Calculated properties

SnSi7 (space group P-43m), +1% uniaxial strain along [110] by GFN1-xTB (tight binding) -> total energy per atom referenced to zero strain 0.735 meV per atom, stress along the uniaxial loading direction (positive for tension) 1.038 GPa
MnFe4Co3 (space group Pm, No. 6), -1.5% uniaxial strain along [001], other dimensions held by PET-OMat-S (machine-learned potential) -> total energy per atom referenced to zero strain 2.592 meV per atom, stress along the uniaxial loading direction (positive for tension) -4.963 GPa
ordered Hf0.25Zr0.75Si (space group Pm, No. 6), +2.4% shear strain between [100] and [010] by PET-OMat-S (machine-learned potential) -> total energy per atom referenced to zero strain 2.217 meV per atom, shear stress τ 1.688 GPa
ordered Sn0.125Ge0.125Si0.75 (space group Pm, No. 6), +1.5% uniaxial strain along [010] by PET-MAD-S 1.6 (machine-learned potential) -> total energy per atom referenced to zero strain 1.694 meV per atom, stress along the uniaxial loading direction (positive for tension) 1.663 GPa
monoclinic ZrO2 (space group P21/c), +1% uniaxial strain along [001] by GGA-PBEsol -> total energy per atom referenced to zero strain 0.533 meV per atom, stress along the uniaxial loading direction (positive for tension) 1.822 GPa
KNaGa2Te4 (space group I422), +2% uniaxial strain along [110] by GGA-PBEsol -> total energy per atom referenced to zero strain 1.237 meV per atom, stress along the uniaxial loading direction (positive for tension) 0.662 GPa
2H-CuGaO2, -1.5% biaxial strain in the (0001) plane, other dimensions held by GGA-PBE -> total energy per atom referenced to zero strain 5.372 meV per atom, avg. in-plane stress (+ = tension) -4.813 GPa
Y3Pd4 (space group R-3, No. 148), +3% uniaxial strain along [0001] by MEAM (force field) -> total energy per atom referenced to zero strain 8.861 meV per atom, stress along the uniaxial loading direction (positive for tension) 4.586 GPa
antifluorite Be2C, +3% uniaxial strain along [110] by CHGNet 0.3.0 (machine-learned potential) -> total energy per atom referenced to zero strain 1.272 meV per atom, stress along the uniaxial loading direction (positive for tension) 2.616 GPa
CoPdCu (space group P-3m1, No. 164), +0.75% biaxial strain in the (0001) plane by EAM (force field) -> total energy per atom referenced to zero strain 1.198 meV per atom, avg. in-plane stress (+ = tension) 1.961 GPa
GaAlN2 (space group P3m1), +2% biaxial strain in the (0001) plane, other dimensions held by PET-MAD-S 1.6 (machine-learned potential) -> total energy per atom referenced to zero strain 12.76 meV per atom, avg. in-plane stress (+ = tension) 9.012 GPa
W2MoSi6 (space group C222, No. 21), +1.6% biaxial strain in the (100) plane by MACE-MPA-0 (machine-learned potential) -> total energy per atom referenced to zero strain 13.12 meV per atom, avg. in-plane stress (+ = tension) 9.416 GPa
As2Se3, 2D sheet, -1.2% uniaxial strain in its plane, at right angles to a shortest lattice vector by GGA-PBE -> total energy per atom referenced to zero strain 0.357 meV per atom, σ_2D (uniaxial, tensile positive) -0.224 N/m
Zr3Nb2O10 (space group C2/m, No. 12), -1.6% uniaxial strain along [100] by GGA-PBEsol -> total energy per atom referenced to zero strain 1.413 meV per atom, stress along the uniaxial loading direction (positive for tension) -2.867 GPa
MoReSe4, 2D sheet, -1.6% uniaxial strain in its plane, at right angles to a shortest lattice vector by SevenNet-0 (machine-learned potential) -> total energy per atom referenced to zero strain 1.321 meV per atom, σ_2D (uniaxial, tensile positive) -0.816 N/m
PdPtCo2O4 (space group P2/m), +2.25% biaxial strain in the (010) plane, other dimensions held by PET-MAD-S 1.6 (machine-learned potential) -> total energy per atom referenced to zero strain 19.39 meV per atom, avg. in-plane stress (+ = tension) 12.86 GPa
Cs2SnBr2I4 (space group Imm2), -1.6% uniaxial strain along [001] by GGA-PBE -> total energy per atom referenced to zero strain 0.406 meV per atom, stress along the uniaxial loading direction (positive for tension) -0.173 GPa
BiSbAs2O8 (space group Pm, No. 6), +3% uniaxial strain along [001], other dimensions held by rVV10 -> total energy per atom referenced to zero strain 2.494 meV per atom, stress along the uniaxial loading direction (positive for tension) 1.640 GPa
YSc2Ga2N5 (space group Imm2, No. 44), +0.8% uniaxial strain along [001] by PET-OMAD-S+D3(BJ) (machine-learned potential) -> total energy per atom referenced to zero strain 0.713 meV per atom, stress along the uniaxial loading direction (positive for tension) 2.585 GPa
rutile VO2 (space group P42/mnm, No. 136), -2% uniaxial strain along [001] by PET-OMat-S (machine-learned potential) (remark: doubtful: it relaxed to a cell whose proportions differ from the given one's by over 8%) -> total energy per atom referenced to zero strain 3.276 meV per atom, stress along the uniaxial loading direction (positive for tension) -4.791 GPa
CuGaPCl (space group I212121, No. 24), -1% biaxial strain in the (100) plane by GGA-PBEsol -> total energy per atom referenced to zero strain 1.516 meV per atom, avg. in-plane stress (+ = tension) -0.683 GPa
ordered NiGe0.25Si0.75 (space group Pm, No. 6), +3% biaxial strain in the (001) plane by GFN1-xTB (tight binding) (remark: doubtful: it relaxed to a cell whose proportions differ from the given one's by over 8%) -> total energy per atom referenced to zero strain 8.448 meV per atom, avg. in-plane stress (+ = tension) 3.264 GPa
HfSnSe2Te2, 2D sheet, -1.5% biaxial strain in its plane by GGA-PBE (remark: doubtful) -> total energy per atom referenced to zero strain 4.448 meV per atom
Cu3VSeS3 (space group R3m, No. 160), +0.75% biaxial strain in the (0001) plane by SevenNet-l3i5 (machine-learned potential) -> total energy per atom referenced to zero strain 0.439 meV per atom, avg. in-plane stress (+ = tension) 0.456 GPa
Li2ZrTeO6 (space group R3, No. 146), -0.8% biaxial strain in the (0001) plane by r2SCAN+D3(BJ)-ATM+SOC -> total energy per atom referenced to zero strain 1.009 meV per atom, avg. in-plane stress (+ = tension) -1.918 GPa
TaSiC2 (space group Pm, No. 6), +1% biaxial strain in the (001) plane by MACE-MPA-0 (machine-learned potential) -> total energy per atom referenced to zero strain 2.196 meV per atom, avg. in-plane stress (+ = tension) 2.825 GPa
ordered In1.5Al0.5O3 (space group R3, No. 146), +2% biaxial strain in the (10-10) plane, other dimensions held by SevenNet-0 (machine-learned potential) -> total energy per atom referenced to zero strain 9.846 meV per atom, avg. in-plane stress (+ = tension) 6.326 GPa
FeSi-type CoSi, +3% biaxial strain in the (001) plane, other dimensions held by PET-MAD-S 1.6 (machine-learned potential) -> total energy per atom referenced to zero strain 26.64 meV per atom, avg. in-plane stress (+ = tension) 12.46 GPa
Hf2TiNbN4 (space group R3m, No. 160), -1% biaxial strain in the (0001) plane by GGA-PBEsol (remark: doubtful) -> total energy per atom referenced to zero strain 3.317 meV per atom
ordered In0.5Ga1.5O3 (space group R3, No. 146), +1% biaxial strain in the (0001) plane by GFN1-xTB (tight binding) -> total energy per atom referenced to zero strain 1.821 meV per atom, avg. in-plane stress (+ = tension) 2.580 GPa
In2Ga5As7 (space group P1, No. 1), -2.4% biaxial strain in the (100) plane by GGA-PBE (remark: doubtful: it relaxed to a cell whose proportions differ from the given one's by over 8%) -> total energy per atom referenced to zero strain 11.38 meV per atom, avg. in-plane stress (+ = tension) -3.002 GPa
Ag3Cu2NiSn2 (space group Pmm2, No. 25), -1.5% biaxial strain in the (001) plane by MACE-MPA-0 (machine-learned potential) -> total energy per atom referenced to zero strain 2.237 meV per atom, avg. in-plane stress (+ = tension) -1.400 GPa